According to HSE, a Si vacancy near the SiO2/Si0.5Ge0.5(001) interface (Si0.5Ge0.5 strained to Si) (distance into Si0.5Ge0.5 from interface 1: 7.9 Å, first coordination shell of 2 Ge and 2 Si) (remark: one site in one model; this method missed its lab check) has a Fermi level position above the Si0.5Ge0.5 VBM where the stable charge state changes between 0 and -1 of 0.25 eV, a thermodynamic transition level (0/-1), energy below the conduction band edge of Si0.5Ge0.5 of 0.49 eV, a Fermi level above the amorphous SiO2 VBM at which charge states 0 and -1 have equal formation energy of 4.21 eV, a trap level (0/-1) below EC of a-SiO2 of 3.26 eV, a Fermi level position above the Si0.5Ge0.5 VBM where the stable charge state changes between -1 and -2 of 0.50 eV and a thermodynamic transition level (-1/-2), energy below the conduction band edge of Si0.5Ge0.5 of 0.24 eV.